Simulation summary

formula & symmetry & case & method & result & expt. \\
\hline
Li2MnSnSe4 & I-4 & +1.5% biaxial strain in the (001) plane & HSE06 hybrid DFT & ε_zz (z normal to the (001) plane) -1.891 % & - \\
NiCoSc₄Mg₄ & Cmmm, orthorhombic & - & SOGGA11 & heat of formation -0.22 eV per atom & - \\
KHSe & R3m & - & HSE03 & θ_D from the mean sound velocity 157.3 K & - \\
Ta₂BaO₆ & P4/mmm, tetragonal & - & LAK & theoretical bandgap 2.91 eV & Ta2BaO6 (orthorhombic): band gap 4.1 eV \\
Sn₄CdSeTe₄ & I4mm, tetragonal & - & r²SCAN+rVV10 & density of states N(E) averaged over approximately E_F ± 0.2 eV 0.096 states/eV per atom & - \\
SnAu & I4/mmm, tetragonal & - & r2SCAN meta-GGA & mean NN distance 2.842 Å; lattice constant a 4.027 Å; cell parameter along the c axis 5.684 Å; mean Sn-site bond distance (CN = 10) 3.317 Å & - \\
TiMo2TaSi4 & Pmm2 & - & GGA-PBEsol & heat of formation -0.40 eV per atom & - \\
CS2 & Cmce & - & r²SCAN+D3(BJ) & frequency of the lowest Γ-point optical mode (negative values denote imaginary frequencies) 38.44 1/cm & - \\
c-BN & - & [110], [001] shear strain component = +1.5% & GFN1-xTB (tight binding) & theoretical bandgap 9.60 eV & unstrained BN (cubic, F-43m): band gap 6.0 eV (uncertainty 0.5 eV, X-ray emission spectra) \\
YIn₃Sc₂N₆ & C2/m, monoclinic & - & r2SCAN meta-GGA & mean Y-site bond distance (CN = 6) 2.362 Å & - \\
AuBa₂N & R-3m, rhombohedral & - & GGA-PBEsol & shear modulus (VRH average) 18.28 GPa; Young's modulus (Voigt–Reuss–Hill average) 47.96 GPa; C11 60.64 GPa; C12 30.58 GPa; C13 30.34 GPa & - \\
PtCuAg2 & P4mm & - & MACE-MPA-0 (machine-learned potential) & bulk modulus B_0 116 GPa & - \\
Y₂MgF₈ & C2/m, monoclinic & uniaxially strained by +1.5% along [010] & DFT-LDA & E_strain 1.662 meV atom⁻¹; σ (uniaxial, tension positive) 2.876 GPa & - \\
Ga₂MgTe₂Se₂ & C2, monoclinic & - & SevenNet-0 (machine-learned potential) & heat of formation -0.66 eV per atom & - \\
CoMnLaP₂ & I-4m2, tetragonal & - & HSE06 hybrid DFT & C33 120.5 GPa; C44 96.08 GPa; Poisson's ratio (Voigt–Reuss–Hill average) 0.217; aggregate compressional wave velocity V_P 6.054 km/s; shear sound speed (polycrystalline) 3.639 km/s; θ_D from the mean sound velocity 480.3 K & - \\
MnAu7 & I4/mmm & - & r²SCAN-L & heat of formation -0.03 eV per atom & - \\